Computed values

* CCHCHCHC* on Al-terminated θ-CuAl2(001): rev-vdW-DF2 shortest C-Al distance (adsorbate C, surface Al) 2.00 Å, longest carbon-carbon bond length in the adsorbate 1.43 Å, longest C–H bond in the adsorbed species 1.10 Å